First-principles data

| crystal | space group | system | functional | remark | result |
|---|---|---|---|---|---|
| the gas-phase reaction HfCp2(NEtMe)2 → HfCp2(NEtMe) + NEtMe | - | - | a collision-limit estimate on PBE0-D3(BJ) | not checked against measurements | log₁₀ of the upper-bound high-pressure-limit rate coefficient in s⁻¹ at 200 °C -11.2; log₁₀ of the upper-bound high-pressure-limit rate coefficient in s⁻¹ at 300 °C -5.6; log₁₀ of the upper-bound high-pressure-limit rate coefficient in s⁻¹ at 400 °C -1.7 |
| aqueous Si(OSiH3)2(OCH3)-OSiH3 | - | before any attack on the bond shown by the dash | ωB97M-V/SMD//B3LYP-D4 | - | Si–O(leaving group) Wiberg bond index 0.72; IAO partial charge of the central Si 1.95 e; IAO charge on the leaving O -1.02 e; HOMO energy -10.822 eV; E_LUMO (possibly a diffuse state) 0.774 eV |
| the reaction cyclo[CCH(O)CHCCHCH]* → CHCCHCHCCHO* on W(110) | - | - | harmonic transition-state theory on rev-vdW-DF2 | this method missed its lab check on barriers | 200 °C forward rate constant, log10(k/s⁻¹) 10.7; 300 °C forward rate constant, log10(k/s⁻¹) 11.3; 400 °C forward rate constant, log10(k/s⁻¹) 11.6; lg(k_rev/s⁻¹) at 300 °C -4.2 |
| additional Cl atom in a-WSi2 | - | mean over cells, most stable site half filled in equilibrium with ideal Cl2 gas | RPBE on rescaled r²SCAN geometries | not checked against measurements; the glass itself settled at a site, which makes this unsure; a site's energy may be too low, if the glass itself settled; a most stable site has a host atom moved to another place, and a lower one may have been missed; a learned potential made the glass | log10 of the gas pressure in bar at 25 °C 47.4; log10 of the gas pressure in bar at 100 °C 39.8; log10 of the gas pressure in bar at 400 °C 26.1 |
| non-crystalline In–Ga–Zn oxide with [In]:[Ga]:[Zn] = 1:1:2 | - | O atom (neighbours Ga at 1.89 Å (which has 4 O), Zn at 1.97 Å (3 O), Zn at 2.13 Å (4 O), In at 2.60 Å (6 O); 3.42 Å from the defect) at an O vacancy (charge +1; the missing O was bonded to 1 In, 1 Ga and 2 Zn; nearest metals Zn at 1.9 Å, Zn at 1.9 Å, In at 2.2 Å, Ga at 2.9 Å and Ga at 3.6 Å) | DFT (r2SCAN) | a learned potential made the glass; it may ionize in a larger cell; this form is never the stable one in HSE06 | N_s↑ − N_s↓ in the atom's PAW sphere 0.003 electrons; p-electron spin moment of the atom within its PAW sphere 0.040 electrons |
| bare a-InGaZnO4 | - | surface Zn atom (bonded to 3 O, and to Cl of the adsorbate; 1.6 Å below the adsorbate-free surface's top heavy atom; one of 2 alike) beside reacted MoO2Cl2 (split into ClMoO2 (on Ga and O) and Cl (on Zn)), coverage 0.86 per nm² | PBEsol ΔSCF on r²SCAN+rVV10 geometries | its lab check passed, but had no case like this; one small patch, and a learned potential made the glass; other products may be lower | Zn 2p3/2 binding energy shift relative to the substrate peak 0.25 eV |
| HfO2 | No. 29 | carbon atom occupying an oxygen lattice site, on the 4a site with 4 Hf + 3 O neighbours at a mean 2.33 Å | r²SCAN with HSE06 band edges | - | ZPL for capture of a valence-band hole (initial charge state -2) 3.09 eV; relaxation energy E_rel (hole capture, initial charge -2) 0.93 eV; avg. phonon energy (h⁺ capture at q = -2) 52 meV; lower-bound Huang-Rhys factor for capture of a hole by the defect with charge -2 17.9; classical barrier for nonradiative hole capture in charge state -2 1.24 eV; PL FWHM (300 K, hole capture, initial charge -2) 0.59 eV |
| gaseous MnO2F⁺ | - | quartet, rearranged, cation of: fluorodioxomanganese | ωB97X-D3(BJ) | - | ω_1 (harmonic, 6 modes in ascending order) 39 1/cm; ω_2 (harmonic, 6 modes in ascending order) 57 1/cm; ω_3 (harmonic, 6 modes in ascending order) 75 1/cm; ω_4 (harmonic, 6 modes in ascending order) 165 1/cm; ω_5 (harmonic, 6 modes in ascending order) 759 1/cm; ω_6 (harmonic, 6 modes in ascending order) 1613 1/cm |
| gas-phase dissociation MgEt(OH) → MgEt + OH | - | - | r²SCAN-D4//ωB97X-D3(BJ) | not checked against measurements | bond cleavage energy at 0 K 4.51 eV |
| gas-phase reaction SnMe3(NHMe) → SnMe3 + NHMe | - | - | a collision-limit estimate on r²SCAN-D4//PBE0-D3(BJ) | not checked against measurements | log₁₀ of the upper-bound high-pressure-limit rate coefficient in s⁻¹ at 200 °C -10.4; log₁₀ of the upper-bound high-pressure-limit rate coefficient in s⁻¹ at 300 °C -5.4; log₁₀ of the upper-bound high-pressure-limit rate coefficient in s⁻¹ at 400 °C -1.8 |
| aqueous reaction of HCl with Zr(OH)3-NH2 (a model cluster for the oxidised surface of zirconium nitride) that breaks the Zr–N bond | - | 3 further explicit waters, etchant at 1 mol/L, its parts already together, a path on which the metal first binds the new group | ωB97M-V/C-PCM//B3LYP-D4 | this method missed its lab check; the change with temperature is unreliable; the metal has fewer neighbors than in many solids, so may react far more easily than its film; the metal may hold too few waters; ωB97M-V's barriers on metals are below measured ones | per-bond log10 TST rate (rate in s⁻¹) for 1 M preassociated etchant at T = 80 °C 2.5 |
| PtAl | No. 198 | aluminum-on-platinum-site plus platinum monovacancy pair | DFT (r2SCAN) | not checked against measurements | E_b (Pt vacancy and Al on Pt's site, > 0 is attractive) 0.10 eV |
| an adlayer of CH3 on Rh(211) | - | 1.07 nm² cell | RPBE//rev-vdW-DF2 | at best metastable in rev-vdW-DF2 | mean energy of adsorption per adsorbed species at 11.2 nm⁻² (more negative = stronger binding, zero = unbound) -0.96 eV |
| SiF2_ads → SiF_ads + F_ads on silicon-terminated TiSi2(111) with the C54 structure | - | - | r²SCAN+rVV10//rev-vdW-DF2 | not checked against measurements | reaction energy at infinite separation of the adsorbed species 0.54 eV |
| the reaction Mo(PhEt)* + O* → Mo* + cyclo[C(CH2CH3)(O)CHCHCHCHCH]* on Mo(321) | - | PhEt: ethylbenzene | r²SCAN+rVV10//rev-vdW-DF2 | this method puts whole depositions too far uphill | reaction energy at infinite separation of the adsorbed species 1.83 eV |
| gas-phase reaction SnH3(NEtMe) → SnH2 + HNEtMe | - | - | transition-state theory on CCSD(T)//PBE0-D3(BJ) | not checked against measurements | common logarithm of the unimolecular rate coefficient in the high-pressure limit (s⁻¹), 200 °C -6.8; common logarithm of the unimolecular rate coefficient in the high-pressure limit (s⁻¹), 300 °C -3.3; common logarithm of the unimolecular rate coefficient in the high-pressure limit (s⁻¹), 400 °C -0.8 |